When a neutral S-on-Se antisite defect (site 2 of 5) in a sheet of Mo<sub>2</sub>NbSSe<sub>5</sub> (periodic cell with 27 atoms) is calculated with rev-vdW-DF2, the vacuum work function is 5.60 eV. When a (110) slab of gold tin antimonide (AuSn<sub>4</sub>Sb) (space group C2/c) (11.4 Å thick film) is calculated with HSE, the vacuum work function is 4.05 eV. We ran WC on a (010) slab of Fe-Co-Ni compound Fe<sub>3</sub>CoNi<sub>6</sub> (space group P2<sub>1</sub>/m) (8.0 Å thick film) and found that its vacuum work function is 4.76 eV. We ran GGA-PBEsol on a thin film exposing the (100) face of Au-In-Bi compound AuIn<sub>8</sub>Bi<sub>2</sub> (with a thickness of about 8 Å, orientation given in the ordered crystal's own axes) and found that its vacuum work function is 3.77 eV.